First-principles data

## Fe2GeO5 (Cmcm, no. 63), (001) surface, d_slab = 14.2 Å
HSE12 results
net spin moment: 1.1 μB per atom

## NiBiSe, (001) film, about 9 Å thick
DFT (LDA) results
WF: 4.5 eV